Simulation summary

formula  symmetry  functional  remark  formation energy per atom [eV atom⁻¹]
AlHg2AgSe4  I-42m  SevenNet-l3i5 (machine-learned potential)  -  -0.42
Mn7S3Te4  Imm2  r2SCAN meta-GGA  not the ground state  -0.73